First-principles data

Measurements on Rh (Fm-3m) find a = 3.804 Å (cF4) and a density of 12.41 g/cm³ (at STP). Calculations on face-centered cubic Rh with PBE yield a lattice constant a of 3.830 angstrom, a volumetric mass density of 12.17 g/cc, an average nearest-neighbour interatomic distance of 2.708 angstrom and a minimum nearest-neighbour distance of 2.708 angstrom.